We ran HSE06 on AgHg2RhF8 (P2/m) and found that its calculated band gap is 2.1 eV.
We ran r2SCAN+rVV10 on S (C2221) and found that its elastic constant (C44) is 14.6 GPa, its elastic constant (C55) is 4.5 GPa and its elastic constant (C66) is 5.2 GPa.
We ran r2SCAN on Ni5Pt2Si3 (Cmc2_1) and found that its electrons per atom (filled shells, Ni 3d) is 8.9, its band centre from the Fermi level (filled shells, Ni 3d) is -2.11 eV, its electrons per atom (filled shells, Pt 5d) is 9.0, its band centre from the Fermi level (filled shells, Pt 5d) is -4.05 eV, its electrons per atom (filled shells, Si 3p) is 3.0 and its band centre from the Fermi level (filled shells, Si 3p) is -4.93 eV.
When Rb2RuCl4F2 (C2/m) is calculated with r2SCAN+rVV10, the quadrupole coupling size (Ru) is 183 MHz, the highest NQR line (Ru) is 54.9 MHz, the field gradient Vzz (F) is 12.0 ×10²¹ V/m² and the field gradient's asymmetry (F) is 0.03.
We ran r2SCAN+U on Ra2MnNbO6 (I4/mmm) and found that its nearest neighbours (Mn–O) is 1.96 Å, its nearest neighbours (Nb–O) is 1.96 Å and its nearest neighbours (Ra–O) is 2.83 Å.
We ran r2SCAN on nickel diiodate (P2_1) and found that its energy above hull is 0.0 meV/atom, its cohesive energy is 3.22 eV/atom, its density is 5.19 g/cm³ and its formation energy with spin-orbit coupling is -0.512 eV/atom. When Ni(IO3)2 (phase not stated) is measured, the density is 5.07 g/cm³ (298 K) and the formation enthalpy is -124.5 kcal/mol (298 K).
We ran r2SCAN on ZrNi4Al8 (I4/mmm) (remark: metallic, and in good metals electrons carry most of the heat) and found that its bulk over shear modulus is 1.55, its longitudinal sound speed is 7.37 km/s, its transverse sound speed is 4.34 km/s, its mean sound speed is 4.81 km/s, its Debye temperature is 598 K and its minimum lattice thermal conductivity is 1.6 W/(m K).
When Ca2PtSn2 (C2/m) is calculated with r2SCAN, the elastic constant (C44) is 34.1 GPa, the elastic constant (C55) is 36.8 GPa, the elastic constant (C66) is 27.1 GPa, the elastic constant (C15) is -1.0 GPa, the elastic constant (C25) is 9.4 GPa and the elastic constant (C35) is 0.4 GPa.
When Fe2Pd3Cu (P4/mmm) is calculated with r2SCAN, the field gradient Vzz (Fe) is 3.05 ×10²¹ V/m², the field gradient's asymmetry (Fe) is 0.00, the field gradient Vzz (Cu) is -0.49 ×10²¹ V/m², the field gradient's asymmetry (Cu) is 0.00, the quadrupole coupling size (Cu) is 2.61 MHz and the highest NQR line (Cu) is 1.30 MHz.
We ran HSE06 on BaMn2O(PO4)2 (C2) and found that its sizes of the largest moments within atomic spheres (Mn) is 3.25 μB.
We ran r2SCAN on the 193Ir Mössbauer spectrum of Mg4IrPdGe2 (P-6m2) and found that its isomer shift against Ir metal (Ir) is 0.24 mm/s.
We ran r2SCAN on SrRh6SiSb3 (P-6m2) and found that its permittivity at 633 nm (ε1) is 3.7 and its permittivity at 633 nm (ε2) is 20.
We ran r2SCAN on CoNi4Ru (C2/m) and found that its magnetisation is 1.11 T and its spin polarisation at Fermi level is -37 %.
When ZrBi (P4/nmm) is calculated with r2SCAN+rVV10, the states at Fermi level with spin-orbit coupling is 0.59 per eV per atom.
We ran r2SCAN on ZrIrPdAl (F-43m) and found that its wavelength (dip in reflectance) is 470 nm and its reflectance (dip in reflectance) is 32 %.
We ran r2SCAN on Na4LiOsO6 (C2/m) and found that its mean Bader basin volume (Na) is 7.7 Å³, its mean Bader basin volume (Li) is 3.5 Å³, its mean Bader basin volume (Os) is 9.5 Å³ and its mean Bader basin volume (O) is 15.3 Å³.
When CaTi2O4 (I4_1/a) is calculated with r2SCAN+U, the formation energy is -3.2 eV/atom.
When Mg4PtSn3 (P4/mmm) is calculated with r2SCAN, the electrons per atom (filled shells, Pt 5d) is 9.4, the band centre from the Fermi level (filled shells, Pt 5d) is -3.37 eV, the electrons per atom (filled shells, Sn 5s) is 1.7, the band centre from the Fermi level (filled shells, Sn 5s) is -7.22 eV, the electrons per atom (filled shells, Sn 5p) is 3.3 and the band centre from the Fermi level (filled shells, Sn 5p) is -3.17 eV.
When Sr4Fe6O13 (Iba2) is calculated with HSE06, the sizes of the largest moments within atomic spheres (Fe) is 3.85 μB and the sizes of the largest moments within atomic spheres (O) is 0.22 μB.
When ScHfIn (I4mm) is calculated with r2SCAN, the field gradient Vzz (Sc) is 0.85 ×10²¹ V/m², the field gradient's asymmetry (Sc) is 0.00, the quadrupole coupling size (Sc) is 4.53 MHz, the highest NQR line (Sc) is 0.970 MHz, the field gradient Vzz (Hf) is 14.9 ×10²¹ V/m² and the field gradient's asymmetry (Hf) is 0.00.
We ran r2SCAN on La3Rh7P2 (Cmmm) and found that its colour CIELAB (L*) is 79, its colour CIELAB (a*) is 1, its colour CIELAB (b*) is 3 and its colour CIELAB (C*) is 3.
We ran r2SCAN+rVV10 on Cs3InSb2 (Ibam) and found that its nearest neighbours (In–Sb) is 2.93 Å and its nearest neighbours (Cs–Sb) is 3.75 Å.
We ran r2SCAN + SOC on Sr3CaSe4 (P4/mmm) and found that its valence spin splitting is 0.00 meV, its valence spin splitting coefficient α is 0.00 eV Å, its conduction spin splitting is 0.00 meV and its conduction spin splitting coefficient α is 0.00 eV Å.
When YNi4Sn6 (I-42m) is calculated with r2SCAN, the electrons per atom (filled shells, Y 4d) is 2.2, the band centre from the Fermi level (filled shells, Y 4d) is -2.89 eV, the electrons per atom (filled shells, Ni 3d) is 9.0, the band centre from the Fermi level (filled shells, Ni 3d) is -2.37 eV, the electrons per atom (filled shells, Sn 5s) is 1.5 and the band centre from the Fermi level (filled shells, Sn 5s) is -7.92 eV.